First-principles data

1. BaHfZn2 intermetallic in P4/mmm, No. 123, +2% uniaxial strain along [110]: LDA calculated electronic band gap 0.00 eV
2. Te4Se5 in P1, +1.5% biaxial strain in the (100) plane, other dimensions held: PBEsol calculated electronic band gap 0.00 eV
3. molybdenum boride (Mo5B6) in Cmmm, No. 65, +1.5% biaxial strain in the (001) plane: PBEsol calculated electronic band gap 0.00 eV
4. Ta2NbVO10 in Pm: HSEsol calculated electronic band gap 2.82 eV
5. CoZn5O6 in P3m1: LAK calculated electronic band gap 0.00 eV
6. CuAu-I ordered GaInAs2: r2SCAN0 calculated electronic band gap 1.59 eV [observed: Ga0.5In0.5As (alloy, F-43m): band gap 0.72 eV (polycrystal, 300 K, direct, n = 5e16 to 2.5e18 cm-3, photoconductivity)]
7. ruthenium iron silicide (RuFe3Si4) in R3, No. 146, +1% biaxial strain in the (0001) plane: GW (G₀W₀@PBE) (remark: doubtful: the step to a band edge, which was taken from another method's bands, may not hold here) calculated electronic band gap 0.18 eV
8. AlBN2 in Amm2, No. 38: HSE06@PBE calculated electronic band gap 3.70 eV